| Compound | Case | Method | Remark | Result |
|---|---|---|---|---|
| CoCp(CO)2 adsorbed on bare TiN(100) | adsorbed as the whole molecule, 0.86 per square nanometre | r2SCAN+rVV10 | partly dissociated, with a bond stretched by over 18% | shortest bond from adsorbate Co to surface Ti 2.69 Å; shortest bond from adsorbate C to surface Ti 2.31 Å; shortest bond from adsorbate Co to surface N 1.93 Å; largest change in Co-C bond length on adsorption 1.539 Å; largest change in C-C bond length on adsorption -0.066 Å; largest change in C-O bond length on adsorption 0.016 Å |
| CoCp(CO)2 adsorbed on bare C54-TiSi2(001) | adsorbed as the whole molecule, 0.64 per square nanometre | r2SCAN+rVV10 | the thin slab distorts; the surface is metastable, as it has a lower form; at best metastable, as a reacted form is lower in r2SCAN+rVV10; a bond of the surface opens | shortest bond from adsorbate Co to surface Ti 2.69 Å; shortest bond from adsorbate Co to surface Si 2.54 Å; shortest bond from adsorbate C to surface Ti 2.12 Å; shortest bond from adsorbate C to surface Si 1.88 Å; shortest bond from adsorbate O to surface Ti 2.04 Å; shortest bond from adsorbate O to surface Si 1.78 Å |